Computed values

Q: What does HSE06 + spin-orbit coupling give for electrons in BaBiVO5 (P-1)?
A: The Seebeck coefficient at 900 K (doping 1e+18 per cm³) is -757 μV/K, the Seebeck coefficient at 900 K (doping 1e+19 per cm³) is -559 μV/K, the Seebeck coefficient at 900 K (doping 1e+20 per cm³) is -360 μV/K and the Seebeck coefficient at 900 K (doping 1e+21 per cm³) is -159 μV/K.

Task: estimate the DFT (r2SCAN) result for PtAgBa2O6 (#87) (at 300 K).
Answer: lattice thermal conductivity within one 100 nm grain (a) 1.6 W/(m K), lattice thermal conductivity within one 100 nm grain (b) 1.6 W/(m K) and lattice thermal conductivity within one 100 nm grain (c) 1.2 W/(m K)

Task: estimate the r2SCAN+rVV10 result for zinc blende magnesium telluride.
Answer: highest mode slope 9.5 cm-1/GPa, highest mode Gruneisen parameter 1.51, least Gruneisen parameter of modes from 50 cm-1 1.51 and bulk modulus 39 GPa

Q: What does r2SCAN+rVV10 give for IrPt2O6 (#12)?
A: The vibrational free energy (50 K) is 77 meV/atom, the vibrational free energy (100 K) is 76 meV/atom, the vibrational free energy (200 K) is 68 meV/atom, the vibrational free energy (298 K) is 54 meV/atom, the vibrational free energy (600 K) is -21 meV/atom and the vibrational free energy (1000 K) is -175 meV/atom.

Task: estimate the r2SCAN+U result for U3LiO8 (#38) (at 600 K).
Answer: median speed (heat carriers along the best direction) 3.5 km/s and median lifetime (heat carriers along the best direction) 3.2 ps

Task: estimate the DFT (r2SCAN) result for CsF2 (#139).
Answer: highest phonon frequency 423 cm-1, mean phonon frequency 132 cm-1, Debye temperature of the mean phonon frequency 253 K, widest phonon gap 236 cm-1, zero point energy 24.6 meV/atom and isochoric specific heat at 298 K 0.416 J/(g K)

Q: What does r2SCAN + spin-orbit coupling give for FePSe (#14) (remark: The undoped crystal's own electrons and holes change the coefficient by 10 μV/K or more up to 10¹⁹ per cm³ at 900 K, and the second set's often at heavier doping and lower temperature too. Those values, of which some even have their sign reversed, hang on the gap, and on giving electrons and holes the same relaxation time. r2SCAN usually makes a gap too narrow)?
A: The undoped Seebeck coefficient (600 K) is -301 μV/K and the undoped Seebeck coefficient (900 K) is -271 μV/K.

Task: estimate the HSE06 + spin-orbit coupling result for PtSiSb (Pbca).
Answer: undoped Seebeck coefficient (300 K) 348 μV/K, undoped Seebeck coefficient (600 K) 198 μV/K and undoped Seebeck coefficient (900 K) 132 μV/K

Task: estimate the r2SCAN + spin-orbit coupling result for electron carriers in Al4CON2 (#121).
Answer: Seebeck coefficient at 600 K (doping 1e+18 per cm³) -469 μV/K, Seebeck coefficient at 600 K (doping 1e+19 per cm³) -274 μV/K and Seebeck coefficient at 600 K (doping 1e+20 per cm³) -108 μV/K

Task: estimate the r2SCAN+U result for AuCoO2 (#166).
Answer: static dielectric constant 14

Q: What does DFT (r2SCAN) give for Ba2CuTeO6 (I4/mmm) (at 300 K)?
A: The frequency below which heat is carried (50%) is 78 cm-1 and the frequency below which heat is carried (90%) is 285 cm-1.

Task: estimate the HSE06 + spin-orbit coupling result for electron carriers in MgSnO3 (magnesium metastannate) (#140).
Answer: Seebeck coefficient at 300 K (doping 1e+18 per cm³) -324 μV/K, Seebeck coefficient at 300 K (doping 1e+19 per cm³) -143 μV/K and Seebeck coefficient at 300 K (doping 1e+20 per cm³) -38 μV/K